Computed values

Crystal & Case & Theory & Remark & Smallest-magnitude principal value of the ¹¹B hyperfine tensor [MHz] & Principal ¹¹B hyperfine coupling constant with the second-largest absolute value [MHz] & ¹¹B hyperfine tensor eigenvalue of largest magnitude [MHz] & Core contribution to A$_{iso}$(¹¹B) [MHz] \\
\hline
c-BN & Fe atom occupying a B lattice site, charge 0, spin 5/2, about Td symmetry, nucleus: B with 4 N at 1.54 to 1.57 Å, 5.13 Å from the atom with the most spin, mean of 12 alike & HSE06 & in a test radical the isotropic part was over 25% off the all-electron value & 0.06 & -0.08 & 0.53 & -0.03 \\